First-principles data

ScIn3N4 (space group #221)
functional: r2SCAN
bulk elastic modulus: 194 GPa

MgZnSe2 (space group R3m), (11-20) surface, 8.2 Å film
functional: LDA
E_vac − E_VBM: 6.04 eV

wurtzite ZnO (space group P63mc), N substituting for O, 4.17% N
functional: PBEsol
M_tot per cell: 0.979 μ_B
highest spin moment of any atom: 0.254 μ_B

Sc2CuS3Se (space group #187), antimony-on-selenium substitution, 1-in-4 replacement
functional: PBE+D3(BJ)
density of states within about 0.4 eV of the Fermi energy: 0.403 states/eV per atom
spin polarization near EF: -26.63 %
M_tot per cell: 2.017 μ_B
highest spin moment of any atom: 0.203 μ_B

CaBi2Pb (space group #123)
functional: r2SCAN
length of lattice vector a: 5.149 Å
c-axis length: 4.632 Å

InGaO3 (space group #8)
functional: B3LYP
calculated band gap: 3.40 eV
measured: InGaO3 (β-Ga2O3 type, C2/m): band gap = 3.3 eV (approximate)

B19 TiPt (space group Pmma), (100) surface, 9.1 Å film
functional: r2SCAN
remark: doubtful: the cells may differ in a second way, such as a distortion that only some of them made, so their differences needn't come from the stated change
WF: 4.42 eV

AlB2-type ZrB2, neutral boron self-interstitial, 24-atom supercell
functional: PBEsol
density of states within about 0.4 eV of the Fermi energy: 0.155 states/eV per atom